Within B2GP-PLYP-D3(BJ)//ωB97X-D3(BJ), the Zn(NH2) + NH2 dissociation channel of the isolated Zn(NH2)2 molecule (remark: not checked against measurements) is found to have a bond dissociation energy at 0 K of 3.60 eV.